SrMg(100)/SrS(100) interface, coincidence cell 2
functional: r²SCAN+rVV10 with HSE06 band edges
remark: this method failed a lab check: a barrier's change between two metals on one substrate
φ_Bn: 0.377 eV
φ_Bp: 3.04 eV

Cr3Si/Si(111) stack
functional: r²SCAN with HSE06 band edges
φ_Bn: 0.472 eV
φ_Bp: 0.647 eV

P-6m2 WC(10-10) on Fm-3m LiH(100)
functional: r²SCAN+rVV10 with HSE06 band edges
remark: this method failed a lab check: a barrier's change between two metals on one substrate
φ_Bn: 3.54 eV
φ_Bp: 0.420 eV

YGe(111)/CaS(100) interface
functional: r²SCAN+rVV10 with HSE06 band edges
remark: this method failed a lab check: a barrier's change between two metals on one substrate
φ_Bn: 0.780 eV
φ_Bp: 2.62 eV